Crystal & System & Method & Remark & ¹⁷O C_Q [MHz] \\
\hline
amorphous In2O3 & O atom (bonded to 4 In at 2.14 to 2.32 Å), defect-free, quenched sample 5 & r²SCAN with semicore states & such values missed their lab check; a learned potential made the glass & -2.51 \\